Compound & Case & Theory & Remark & Energy relative to the bulk β (C2/m) phase and free H2O at 0 K [meV per cation] \\
\hline
unsupported slab model of β-Ga₂O₃(2̄01) built from 6 cation layers of the C2/m crystal & indices based on a 12.2 × 3.0 × 5.8 Å unit cell, 2×1 supercell, coverage of 4 H₂O per 45 Å² on each side & PBEsol on r2SCAN+rVV10 geometries & not checked against measurements & -175.1 \\